Simulation summary

Sc7Nd6CaTe14(3-1-24) surface (space group R-3) / DFT-r2SCAN / work function: 2.89 eV
Hf3CsSb5(0001) surface (space group P6/mmm) / DFT-r2SCAN / work function: 3.15 eV
SnTe2(01-12) surface (space group P-3m1) / r²SCAN+rVV10 / work function: 5.08 eV
SnW3Ta4(211) surface (space group Im-3m) / r²SCAN+rVV10 / work function: 4.34 eV